DFT results

crystal & functional & remark & result \\
\hline
Gd$_{2}$O$_{3}$ (110) [Ia$\bar{3}$] deposited on Na$_{2}$S (110) [Fm$\bar{3}$m] & r2SCAN+rVV10 & - & work of separation (WoS) 0.79 J/m^2; shortest interatomic distance across the interface 2.18 Å; interface dipole -0.35 eV \\
MgTe$_{0.75}$Se$_{0.25}$/Zn$_{0.3125}$Hg$_{0.6875}$Te interface (substrate: MgS$_{0.125}$Te$_{0.875}$(001)) & HSE06 + SOC & - & conduction band offset E$_{c}$(Zn0.3125Hg0.6875Te) − E$_{c}$(MgTe0.75Se0.25) -1.457 eV; valence band offset E$_{v}$(MgTe0.75Se0.25) − E$_{v}$(Zn0.3125Hg0.6875Te) -1.090 eV; computed bandgap of MgTe0.75Se0.25 2.825 eV; computed bandgap of Zn0.3125Hg0.6875Te 0.278 eV \\
PtSb on α-Ga2O3(0001) & r2SCAN with HSE06 band edges & this method failed its lab check & φ$_{Bn}$ 2.03 eV; φ$_{Bp}$ 2.59 eV \\
Fm-3m Cu(110) on Cmc21 Ag2GeS3(100) & r2SCAN+rVV10 with HSE06 band edges & this method failed a lab check: a barrier's change between two metals on one substrate & φ$_{Bn}$ 0.56 eV; φ$_{Bp}$ 1.06 eV \\